First-principles data

Ag3BrI2 in #44, (010) facet, t_film = 13.5 Å
functional: PBEsol
γ_surf: 0.09 J/m²

Ga7MgBa2 in #115
functional: r²SCAN+D3(BJ)
density of states N(E) averaged over approximately E_F ± 0.4 eV: 0.270 states/eV per atom

NaTePO5 in #2
functional: HSE06
enthalpy of formation: -1.90 eV per atom

caesium hydride (CsH) in #187, neutral lithium interstitial defect, 36-atom host supercell
functional: WC
calculated largest E_g near the Fermi energy: 2.440 eV
calculated energy separation between the highest filled and lowest empty states: 0.000 eV
measured: CsH (Fm-3m): band gap = 4.4 eV (at zero pressure)

Cu7MgAu6 in #38
functional: HSE06
remark: doubtful: it includes the strain energy of another functional's geometry
enthalpy of formation: -0.09 eV per atom

ordered Zn0.5Cd0.5SnSCl2 in #12
functional: HSE06
remark: doubtful: it includes the strain energy of another functional's geometry
mixing enthalpy with respect to Cmcm CdSnSCl2 and Cmcm ZnSnSCl2: -2.292 meV atom⁻¹

ordered RhAs0.5Sb0.5 in #14, (001) facet, t_film = 14.4 Å
functional: HSE06
density of states N(E) averaged over approximately E_F ± 0.2 eV: 0.431 states/eV per atom

ZnCrZr2 in #123, substitutional iron on the chromium site, 1 in every 8 substituted
functional: r2SCAN
lattice constant a: 3.293 Å
length of lattice vector c: 6.803 Å
ΔV_atom/V_atom: 4.089 %

SrBaGeAs2 in #4
functional: mBEEF
hole eff. mass (directional harmonic avg.): 0.880 mₑ
optical transition energy (median): 3.439 eV

Ti5Ru6Al in Immm, (001) surface, 12.9 Å film
functional: HSE12s
calculated bandgap: 0.00 eV

Ga3N2As in P63mc, Mn substituting for Ga (next to 4 N), 1 in 24
functional: r2SCAN
substitution energy: -0.69 eV

Sn2BaCs2S4 in #12
functional: HISS
CBM effective mass: 0.41 mₑ

In3Pd2 in #164, substitutional lead on the indium site (6-fold site), 5.56% Pb-doped
functional: r²SCAN+SOC
density of states N(E) averaged over approximately E_F ± 0.4 eV: 0.276 states/eV per atom

PbMn2I6 in C2/m, sheet, 2 layers
functional: HSE12s
maximum site-projected spin moment: 4.769 μ_B

In6Te2Se3S in #156, substitutional tin on the indium site (site 6 of 6), 1 in every 18 substituted
functional: r²SCAN+D3(BJ)
lattice constant a: 4.105 Å
length of lattice vector c: 25.59 Å
⟨d⟩ from the doped site to its 4 NNs: 2.870 Å
ΔV_atom/V_atom: 0.462 %

CdInSbS in R3m, (11-20) surface, 8.8 Å film
functional: PBEsol
calculated bandgap: 1.16 eV

Pd3Te4 in #12
functional: HSE06
V/N: 23.1 Å³/atom

AgAlCu6 in #65
functional: PET-OMAD-S (machine-learned potential)
V/N: 12.4 Å³/atom

Zn8Mg3Ca in #8
functional: HSE06
density of states N(E) averaged over approximately E_F ± 0.4 eV: 0.266 states/eV per atom

NbVO4 in #51
functional: HSE06
calculated bandgap: 1.63 eV

Cu4LuY3C4 in #121
functional: optPBE-vdW
density of states N(E) averaged over approximately E_F ± 0.4 eV: 0.346 states/eV per atom

MgVI4 in P2/m, sheet, 1 layer
functional: r²SCAN+D3(BJ)
remark: doubtful
CBM effective mass: 1.05 mₑ

AuNi3La2As4 in #115, neutral nickel-on-lanthanum antisite, 30-atom supercell, referenced to the pure elements
functional: r2SCAN
formation enthalpy: 4.96 eV

disodium peroxide (NaO) in #194, substitutional sulfur on the oxygen site, 1 in every 16 substituted
functional: BLYP+D3(BJ)
remark: doubtful: it includes the strain energy of another functional's geometry
substitution energy: 0.94 eV

HfSn3O8 in Immm, neutral H interstitial, 24-atom cell
functional: mBEEF
remark: doubtful: the cell isn't fully relaxed
calculated largest E_g near the Fermi energy: 2.435 eV
calculated energy separation between the highest filled and lowest empty states: 0.000 eV

Ni3PtCo2 in #38, (010) facet, t_film = 7.7 Å
functional: HSEsol
remark: doubtful: the run may have ended in a false, metastable or unconverged electronic or spin state
density of states N(E) averaged over approximately E_F ± 0.2 eV: 0.212 states/eV per atom
near-E_F spin polarization: -2.09 %
maximum site-projected spin moment: 2.248 μ_B

ordered Mg0.25Cd0.75S0.75Se0.25 in #156, neutral cadmium vacancy (site 3 of 3), 32-atom host supercell
functional: SCAN0
remark: doubtful: the moment doesn't fit the electron count, so bands are partly filled on this k-mesh
calculated largest E_g near the Fermi energy: 1.682 eV
calculated energy separation between the highest filled and lowest empty states: 0.000 eV
net spin magnetic moment per cell: 1 μ_B
maximum site-projected spin moment: 0.231 μ_B

iridium monoboride (IrB), (100) thin film, thickness ≈ 8 Å, Co substituted for the outermost Ir
functional: HSE03
remark: doubtful
electron work function: 4.69 eV

CaH2CdO2Cl2 in #156, neutral hydrogen vacancy (site 2 of 2), 32-atom supercell, referenced to the pure elements
functional: r2SCAN
formation enthalpy: 2.94 eV

ZnPd2Mg6 in #164
functional: TM
density of states N(E) averaged over approximately E_F ± 0.2 eV: 0.276 states/eV per atom

Pt10NiPd in Cm
functional: r2SCAN
density of states N(E) averaged over approximately E_F ± 0.4 eV: 1.312 states/eV per atom
near-E_F spin polarization: -10.73 %
maximum site-projected spin moment: 1.271 μ_B

H-type La2Si2O7 in P-1, In substituting for La (site 1 of 4), 1 in 8
functional: HSE06
lattice constant a: 6.767 Å
unit-cell parameter b: 6.892 Å
length of lattice vector c: 12.55 Å
⟨d⟩ from the doped site to its 9 NNs: 2.608 Å
ΔV_atom/V_atom: -0.903 %